Within harmonic transition-state theory on rev-vdW-DF2, the reaction CCOH* → CCO* + H* on Al/Cu-terminated η2-CuAl(001) (axes b < c < a) (remark: this method missed its lab check on barriers) is found to have a base-10 logarithm of the forward reaction rate constant in s⁻¹ at 200 °C of 7.7, a base-10 logarithm of the forward reaction rate constant in s⁻¹ at 300 °C of 8.7, a base-10 logarithm of the forward reaction rate constant in s⁻¹ at 400 °C of 9.3 and a base-10 logarithm of the per-site reverse rate constant in s⁻¹ at 300 °C and unit coverages of 1.6.

The complex formed by a Mn dopant on a Ga site and a P dopant on a N site in gallium nitride GaN (charge +1, spin 3/2, about Cs symmetry, nucleus: Ga with 4 N at 1.92 to 1.99 Å, 2.92 Å from the atom with the most spin) was studied in DD-PBE0 on HSE06 geometries (remark: the isotropic part lacks core polarization), where its ⁶⁹Ga isotropic hyperfine coupling equals 19.0 MHz and its ⁶⁹Ga anisotropic hyperfine parameter b (A∥ = a + 2b) equals 1.14 MHz.

Within LAK on r²SCAN geometries, an O atom (bonded to 2 In and 2 Zn; 3.37 Å from the defect) at interstitial H (charge +1; as a hydroxyl; nearest metals In at 2.5 Å, In at 2.5 Å, In at 2.6 Å, In at 2.7 Å and In at 3.5 Å) in amorphous indium zinc oxide with an atomic In:Zn ratio of 1:2 (remark: such values missed their lab check; a learned potential made the glass; includes a lasting rearrangement of the glass; the sign means little, as η is near 1) is found to have an electric quadrupole coupling constant C_Q of the O-17 nucleus of -1.84 MHz.

Within ωB97X-D3(BJ), the metathesis reaction SnCl2 + SiH2Cl2 → SnHCl + SiHCl3 in the gas phase is found to have a newly formed Sn–H bond distance in product 1 of 1.77 angstrom, a Mayer's bond order for the new tin-hydrogen bond in the first-listed product of 0.96, a Hirshfeld charge of Sn in the first product of 0.39 e, a new Si–Cl bond length in the second product of 2.03 angstrom, a Mayer's bond order for the new silicon-chlorine bond in the second-listed product of 1.22 and a partial atomic charge of silicon in the second product (Hirshfeld method) of 0.35 e.

O-site F in amorphous In-Ga mixed oxide ([In]:[Ga] = 1:2) (O site coordinated by two Ga (1.85, 2.21 Å) and two In (2.12, 2.19 Å) in the pristine host) was studied in DFT-r2SCAN (remark: a learned potential made the glass; not checked against measurements; one site in one model), where its Fermi level, counted upwards from the conduction band minimum, at which the ion takes two electrons and parts into a neutral O vacancy and a distant ion (charge +1) equals 0.50 eV.

a shorted Hf0.5Zr0.5O2-based FeCAP (Pca21 phase, (111) orientation) with Rh(111) electrodes (6 cation planes thick, ordered alloy, fcc Rh strained to fit the film, abrupt single-domain model, polarization counted from cubic fluorite, with 1/2 H added for each outermost cation at its top interface) was studied in LDA on r²SCAN+rVV10 geometries (remark: not checked against measurements), where its interface-averaged electron Schottky barrier in the up-polarized state minus that in the down-polarized state equals -0.05 eV and its energy of the up-polarized state relative to the down-polarized state equals -0.24 J/m^2.

An O atom (bonded to 2 Ga and 1 Zn at 1.83 to 1.98 Å) in non-crystalline In–Ga–Zn oxide with [In]:[Ga]:[Zn] = 1:4:1 (defect-free quenched configuration #8) was studied in DFT-r2SCAN (remark: such values missed their lab check; a learned potential made the glass), where its electric quadrupole coupling constant C_Q of the O-17 nucleus equals 5.34 MHz and its ηQ equals 0.83.

Within DFT-r2SCAN, an O atom (bonded to 3 Ga at 1.86 to 1.94 Å) (the higher in coupling of 2 such) in amorphous In-Ga oxide (In:Ga = 1:5) (defect-free, quenched sample 7) (remark: such values missed their lab check; a learned potential made the glass) is found to have an electric quadrupole coupling constant C_Q of the O-17 nucleus of 5.31 MHz and a ηQ of 0.69.

Within HSE06 ΔSCF on r²SCAN+rVV10 geometries, a Cl atom (bonded to Mo; Cl-Mo 2.54 Å) of intact adsorbed MoO2Cl2 on NH2/H-terminated AlN(10-10) (one NH2 on each top-layer Al, one H on each top-layer N) (θ = 1.08 nm⁻²) (remark: its lab check passed, but had no case like this) is found to have an EB(Cl 2p3/2) (adsorbate-free surface E_vac = 0, calibrated to one experimental line) of 202.04 eV.

an Pd atom inserted into amorphous TaC (initial guess: largest voids, structure relaxed, mean across sites) was studied in DFT-r2SCAN (remark: a learned potential made the glass), where its QB(Pd) at the TS of the lowest-Ea hop equals -0.31 e, its V_Bader(Pd) at the lowest-barrier saddle point equals 17.2 Å^3, its magnetic moment of Pd at the easiest hop's saddle equals 0 Bohr magnetons and its dNN(Pd) at the saddle point of the lowest-barrier hop equals 2.15 angstrom.

RuO4 on the fluorinated (111) surface of bixbyite Y2O3 carrying 3.1 bridging F atoms per nm² (molecular adsorbate, areal density 0.52 nm⁻²) was studied in ωB97M-V//r²SCAN+rVV10 (remark: not checked against measurements), where its adsorption energy, negative when adsorption is favourable equals -1.02 eV.

substitutionally doped 2H-MoSe2 (P63/mmc, O on Se, site fraction 6.25%, N_O = 2.0×10²¹ cm⁻³) (bulk layered host at its undoped r2SCAN+rVV10 lattice constants, regularly spaced neutral dopants, without spin-orbit effects) was studied in r²SCAN on r²SCAN+rVV10 geometries (remark: not checked against measurements), where its ΔE on doping of the lowest split VBM level equals -0.627 eV, its Bloch spectral weight of the lowest level of the split VBM equals 11 %, its doping-induced shift of the second-lowest sublevel of the split valence band edge equals 0.167 eV and its spectral weight of the second-lowest VBM-derived level equals 82 %.

Within DFT-HSE06, a Mn dopant on a La site in hexagonal La2O3 in P-3m1, #164 (charge +2, spin 1, about C3v symmetry, nucleus: La with 7 O at 2.32 to 2.85 Å, 3.43 Å from the atom with the most spin, mean of 3 alike) (remark: hardly checked against measurements for such a metal; the isotropic part lacks core polarization) is found to have an isotropic hyperfine constant a_iso of ¹³⁹La of 19.0 MHz and a b(¹³⁹La) (A∥ = a_iso + 2b) of 2.44 MHz.

Within ωB97X-D3(BJ), the transition state of the gas-phase ligand exchange Cu(dmap)2 + Al(CH3)2Cl → Cu(dmap)Cl + Al(dmap)(CH3)2 (doublet path; dmap: 1-dimethylamino-2-propoxide) is found to have an Al-O distance (forming bond) of 1.80 angstrom and a Mayer bond order of the forming Al-O bond of 0.70.

InGaZnO4 (R3m) with V on 11.1% of the Zn sites (1.4×10²¹ cm⁻³) (crystal with Ga and Zn in separate layers, periodic array of neutral dopants, at the undoped r2SCAN lattice, no spin-orbit coupling) was studied in TASK on r²SCAN geometries (remark: not checked against measurements), where its energy of the lowest majority-spin VBM-derived level relative to the undoped VBM equals -0.199 eV, its spectral weight carried by the lowest level split from the top of the valence band, for majority spin equals 70 %, its shift of the second-lowest majority-spin VBM-derived level upon doping equals 4.070 eV and its majority-spin spectral weight carried by the second-lowest level arising from the splitting of the valence band maximum (VBM) equals 15 %.

a proton bound to O at the head-to-tail 90° domain wall on (101) in tetragonal PbTiO3 (charge: +1, defect position (nonpolar parent cell): (0, 0.5, 0.5), domain-wall area per defect: 89 Å²) was studied in PBEsol on r²SCAN+rVV10 geometries (remark: not checked against measurements; the periodic cell distorts the wall's potential step; uncorrected for its images' field, which can attract the wall; a lower bound), where its overall DW propagation barrier across the defect site (easier direction) equals 0.123 eV and its overall DW propagation barrier across the defect site (harder direction) equals 0.138 eV.

Within r²SCAN+rVV10, Hf0.5Zr0.5O2:Tm (Pca2₁, 12.5% cation-site substitution, 3.12% of O sites vacant for charge balance) (fully relaxed, one Hf14Zr14Tm4O62 special quasirandom structure (SQS), single-domain, x_1 along the long axis and x_3 along P, with P referenced to fluorite) (remark: not checked against measurements) is found to have a piezoelectric tensor component e31 of 0.09 C m⁻², a piezoelectric tensor component e32 of -1.13 C m⁻², a piezoelectric tensor component e15 of 0.23 C m⁻² and a piezoelectric tensor component e24 of 0.76 C m⁻².

Within DFT-r2SCAN, a Si dopant on a Se site in zinc selenide ZnSe (uncharged, 2 unpaired e⁻) (remark: rough, as its electronic state depends on the k-points) is found to have a smallest eigenvalue of the on-site force-constant matrix of Si of 3.9 eV/Å², an on-site force constant of Si along the intermediate principal axis of 4.9 eV/Å² and an on-site IFC of Si (stiffest axis) of 9.1 eV/Å².

Within optB88-vdW//rev-vdW-DF2, the reaction BHI2* → BHI* + I* on Mo(111) (remark: the same calculation in rev-vdW-DF2 missed its lab check; the saddle is mainly another motion than the bond's breaking; a reactant or product has no intact minimum; further bonds break past the saddle) is found to have an activation energy from the adsorbed reactant of 0.02 eV and a transition-state energy referenced to the vapor-phase reactant of -1.22 eV.

Within HSE06//r²SCAN+rVV10, a single Ti adatom on monolayer WS2 (remark: the same calculation in r2SCAN+rVV10 missed its lab check on barriers; the adatom is metastable, as it's lower once it enters or rearranges the surface; it may sink or react before it hops) is found to have a minimum activation energy for surface diffusion by hopping of 0.354 eV.

The complex formed by a W dopant on a Hf site and a Hf vacancy defect in baddeleyite-type HfO2 (spin state with total moment 0 μB for defect charge -2 and 1 μB for defect charge -3) was studied in DFT-HSE06 (remark: the host also self-traps holes; such values missed their lab check), where its emission linewidth at 0 K for hole capture by the -3 charge state equals 0.53 eV.

gaseous Nb(CF3)Cl4⁺ (doublet, cation of: tetrachloro(trifluoromethyl)niobium) was studied in ωB97X-D3(BJ), where its zero-point energy equals 0.539 eV.

Within HSE06 on r²SCAN+rVV10 geometries, wurtzite ZnO with S on 8.33% of the anion sites (stress-free, Zn48O44S4 cell, uniform polarization reversal through the layered hexagonal structure) (remark: not checked against measurements) is found to have an energy barrier to polarisation reversal, ΔEb of 171.1 meV per formula unit.

a free-standing (100) film of 6 cation layers cut from polar orthorhombic (Pca21) ZrO2 (polar axis c, 1×2 cell, bare, doped with 1 Ta for Zr and 1 N for O per 51 Å² cell, dopants in the outermost cation layer) was studied in one-shot HSE06 on r²SCAN+rVV10 orbitals and geometries (remark: the same calculation in r2SCAN+rVV10 missed its lab check; the doped film is only metastable with the dopants in the middle), where its E_seg (vs. film center, < 0 favorable) equals -0.536 eV per Ta.

rock salt Al0.75Sc0.25N with P on 4.17% of the anion sites (stress-free, Al36Sc12P2N46 SQS supercell, one configuration) was studied in DFT-r2SCAN (remark: the same calculation in r2SCAN+rVV10 missed its lab check), where its ΔE relative to wurtzite equals 287.8 meV per formula unit.

The band of the O-H stretch of hydrogen-bonded OH bonded to Hf and Si (one mode per cell) at the reacting site after the step O-HfCl3* + H2O2 → O-HfCl2(OOH)* + HCl (earlier: HfCl4 binds at O-H and loses Cl as HCl) on alpha-cristobalite SiO2 (101) surface carrying 4.9 × 10¹⁴ single silanols/cm² (in-plane cell area of 1.6 nm²) was studied in HSE06-D3(BJ) (remark: such values missed their lab check in r2SCAN+rVV10; the product may have lower forms), where its vibrational frequency in the harmonic approximation equals 3622 cm^-1.

V_Si near the interface of a pseudomorphic Si0.5Ge0.5 epilayer on Si(001) (4.8 Å into the Si from interface 1, at a site bonded to 4 Si) was studied in DFT-HSE06 (remark: one site in one model; this method missed its lab check), where its one third of the trace of the 29Si hyperfine tensor A, atom with the most spin, charge state +1 equals -343.8 MHz.

Within DFT-r2SCAN, a Zn atom (with a share of the trapped electrons; neighbours O at 2.01 and 2.04 Å; H at 1.77 Å; nearest metal Ga at 2.41 Å; 1.25 Å from the defect) at an O vacancy with one H 2.3 Å away (charge -1; as H on metal; the missing O was bonded to 1 Ga and 3 Zn; the metals nearest to the vacant site are Zn at 1.3 Å, Ga at 1.5 Å, Zn at 2.0 Å, Zn at 2.4 Å and Zn at 3.5 Å) in amorphous Ga-Zn oxide (Ga:Zn = 1:5) (remark: such values missed their lab check; a learned potential made the glass; metals trap two of the electrons, and in HSE06 such forms are almost never as stable as charge +1) is found to have a ⁶⁷Zn NMR quadrupolar coupling parameter C_Q of -14.7 MHz and a ηQ of 0.41.

an extra Ir atom in amorphous Ta2O5 (charge +2, Fermi level at mid-gap, mean over cells' lowest sites) was studied in HSE06 on r²SCAN geometries (remark: not checked against measurements; a learned potential made the glass), where its solution energy referenced to the isolated Ir atom equals -4.68 eV.

Within DFT-HSE06, the complex formed by an O dopant on a N site and O in an interstitial position in β-Si3N4 (N site, CN = 3 (Si), d_avg = 1.74 Å, M = 1 μB (q = -2), 0 μB (q = -3)) (remark: one charge is never the lowest (negative U)) is found to have a ΔQ (-2/-3) of 5.40 amu^½ Å and a max. atomic displacement, -2/-3 of 1.00 angstrom.

Within ωB97M-V/SMD//B3LYP-D4, the splitting of the Si–H bond of the silicon-mimicking cluster SiH2(SiH3)-H by a water molecule with NH3 assisting in aqueous media (3 extra explicit H2O, [etchant] = 1 M, associative pathway) (remark: this method missed its lab check) is found to have an overall free-energy barrier ΔG‡ (25 °C, largest climb from the reactants or any earlier minimum) of 92.4 kJ/mol, a decadic logarithm of the Eyring–Polanyi rate per bond in s⁻¹ at 25 °C with etchant at 1 mol dm⁻³ of -3.4 and a log10 k_Eyring (second order, per bond, k in L mol⁻¹ s⁻¹, dilute limit, 25 °C) of -3.4.

Within RPBE on rescaled r²SCAN geometries, F in an interstitial position in Nb in Im-3m, #229 (lowest-energy site, F coordinated by 6 Nb, F from HF with H2 released) (remark: not checked against measurements) is found to have an E_sol (no ZPE) of 1.30 eV and an energy of solution corrected for zero-point vibrations using r2SCAN frequencies of 1.25 eV.